## Cs2BaCaZnSe4 in Cm, monoclinic, (010) biaxial strain, ε_∥ = +3%, ε_⊥ = 0
r2SCAN meta-GGA results
⟨ε_∞⟩: 3.948
zero-frequency electronic refractive index (directional average): 1.987

## Rb2NbSeBr5 in I4mm, tetragonal
r²SCAN+D3(BJ)-ATM results
⟨ε_∞⟩: 4.022
zero-frequency electronic refractive index (directional average): 2.006

## CsCuTe in P-6m2
DFT (PBEsol) results
remark: doubtful
⟨ε_∞⟩: 8.043
orientation-averaged phonon thermal conductivity at room temperature: 2.250 W/mK
lattice contribution to the thermal conductivity normal to the c axis at room temperature: 2.653 W/mK
κ_L along the c axis at room temperature: 1.444 W/mK
κ_l,avg (300 K, no isotope scattering): 2.262 W/mK
zero-frequency electronic refractive index (directional average): 2.836

## zinc-blende boron phosphide in F-43m, cubic
DFT (PBEsol) results
⟨ε_∞⟩: 9.305
zero-frequency electronic refractive index (directional average): 3.050
extraordinary minus ordinary refractive index: 0.000
experiment: electronic permittivity 8.2 (zinc-blende), refractive index 3

## BeHgZn3S5 in R3m, rhombohedral
DFT (PBEsol) results
remark: doubtful
⟨ε_∞⟩: 6.663
zero-frequency electronic refractive index (directional average): 2.581

## CsRbSn2O3 in R-3m, at 3 GPa
r2SCAN meta-GGA results
remark: doubtful: two programs disagree under PBEsol
⟨ε_∞⟩: 4.747
zero-frequency electronic refractive index (directional average): 2.179

## rubidium hexafluorotantalate (RbTaF6) in Fm-3m, cubic
DFT (PBEsol) results
⟨ε_∞⟩: 1.709
zero-frequency electronic refractive index (directional average): 1.307
extraordinary minus ordinary refractive index: 0.000

## ordered MgSnP1.5Sb0.5 in C2, monoclinic
DFT (PBEsol) results
remark: doubtful
⟨ε_∞⟩: 11.14
zero-frequency electronic refractive index (directional average): 3.337

## barium gallate (BaGa2O4) in Ama2, orthorhombic
AK13 results
⟨ε_∞⟩: 3.008
zero-frequency electronic refractive index (directional average): 1.734

## Ba2AlGa3Se8 in Pm
r2SCAN meta-GGA results
⟨ε_∞⟩: 5.187
zero-frequency electronic refractive index (directional average): 2.277

## Be8Se7O in P3m1, trigonal
DFT (PBEsol) results
⟨ε_∞⟩: 6.199
orientation-averaged phonon thermal conductivity at room temperature: 22.02 W/mK
lattice contribution to the thermal conductivity normal to the c axis at room temperature: 21.69 W/mK
κ_L along the c axis at room temperature: 22.70 W/mK
κ_l,avg (300 K, no isotope scattering): 24.79 W/mK
zero-frequency electronic refractive index (directional average): 2.490

## Li2NaNbSe4 in I-42m, tetragonal
DFT (PBEsol) results
remark: doubtful
⟨ε_∞⟩: 7.153
zero-frequency electronic refractive index (directional average): 2.674

## Mg2Zn2STe3 in Pmm2
DFT-LDA results
remark: doubtful
⟨ε_∞⟩: 6.998
zero-frequency electronic refractive index (directional average): 2.645

## BiAsTa2O8 in P-1
DFT (PBEsol) results
⟨ε_∞⟩: 5.675
zero-frequency electronic refractive index (directional average): 2.382

## BeCd3Te2Se2 in Cmm2, orthorhombic
DFT (PBEsol) results
remark: doubtful
⟨ε_∞⟩: 8.177
zero-frequency electronic refractive index (directional average): 2.860

## hafnium oxide (HfO2) in C2/m, monoclinic
r2SCAN meta-GGA results
⟨ε_∞⟩: 3.732
zero-frequency electronic refractive index (directional average): 1.932
experiment: HfO2 (phase not stated): electronic permittivity 4 (from refractive index squared), refractive index 1.95 (infrared)

## vacancy-ordered double perovskite cesium titanium bromide
DFT-LDA results
⟨ε_∞⟩: 3.979
zero-frequency electronic refractive index (directional average): 1.995
extraordinary minus ordinary refractive index: 0.000

## Li2AcBSe4 in I-42m, tetragonal
r²SCAN+D3(BJ)-ATM results
⟨ε_∞⟩: 5.994
zero-frequency electronic refractive index (directional average): 2.448

## ordered In0.75Al0.25P in I-42m, tetragonal, -0.8% biaxial strain parallel to (100)
r²SCAN+D3(BJ)-ATM results
⟨ε_∞⟩: 8.893
zero-frequency electronic refractive index (directional average): 2.982

## Zn3Cd2In2S8 in F222, orthorhombic
r2SCAN meta-GGA results
⟨ε_∞⟩: 5.537
zero-frequency electronic refractive index (directional average): 2.353

## NaAlPH in P6_3mc, hexagonal, external pressure of 5 GPa
r²SCAN+D3(BJ) results
⟨ε_∞⟩: 5.455
zero-frequency electronic refractive index (directional average): 2.336
extraordinary minus ordinary refractive index: -0.345

## NaLuPo2 in R-3m, rhombohedral, +2.4% [11-20] uniaxial strain
DFT (PBEsol) results
remark: doubtful
⟨ε_∞⟩: 9.456
zero-frequency electronic refractive index (directional average): 3.075

## Li4TiSnO6 in C2/m, monoclinic
DFT (PBEsol) results
⟨ε_∞⟩: 4.303
zero-frequency electronic refractive index (directional average): 2.074

## PbGe2Te3 in Cm, monoclinic, (001) biaxial strain, ε_∥ = +2%, ε_⊥ = 0
DFT (PBEsol) results
remark: doubtful
⟨ε_∞⟩: 36.10
zero-frequency electronic refractive index (directional average): 6.008